[MACE-MPA-0+D3(BJ) (machine-learned potential)] MgSn3O4 (magnesium tin oxide) (C2/m): mean atomic volume = 17.7 Å³ per atom
[r²SCAN] Hf2Zr2Ti3N7 (hafnium zirconium titanium nitride) (R3m), lead incorporated on the titanium sublattice (site 3 of 3), 16.7% Pb-doped: density of states N(E) averaged over approximately E_F ± 0.4 eV = 0.310 states/eV per atom